First-principles data

Formula; Method; Remark; Result
the reaction SiOCH(CH3)2* → CH3CH(CH3)O* + Si* on Si-terminated C49-TiSi2(021) (axes a < c < b); harmonic transition-state theory on RPBE//rev-vdW-DF2; -; "decadic logarithm of the forward rate coefficient in s⁻¹ at 200 °C 1.8; decadic logarithm of the forward rate coefficient in s⁻¹ at 300 °C 3.7; decadic logarithm of the forward rate coefficient in s⁻¹ at 400 °C 5.0; log10 of the reverse rate constant in s⁻¹ at 300 °C, per site at unit coverages 5.1"
elementary step CH2CHCH2* + O* → CH2CCH2* + OH* on Ir(111); harmonic transition-state theory on r2SCAN+rVV10//rev-vdW-DF2; the same calculation in rev-vdW-DF2 missed its lab check on barriers; "log10 of the forward rate coefficient in s⁻¹ per surface site at 200 °C, for unit coverages of the reactants -1.7; log10 of the forward rate coefficient in s⁻¹ per surface site at 300 °C, for unit coverages of the reactants 0.8; log10 of the forward rate coefficient in s⁻¹ per surface site at 400 °C, for unit coverages of the reactants 2.6; log10 of the reverse rate constant in s⁻¹ at 300 °C, per site at unit coverages 2.4"